Calculated properties

Formula, Functional, Remark, Result
Fm-3m MnO(100) on Pmn21 Cu2MgSiS4(110), r2SCAN+rVV10, -, work of separation 0.80 J/m²; shortest distance across 1.97 Å; interface dipole -0.80 eV
2D heterostructure HfNI/GaS, r2SCAN+rVV10 with HSE06 band edges, this method failed a lab check: barrier for holes, hole barrier from the lower sheet into the upper -1.619 eV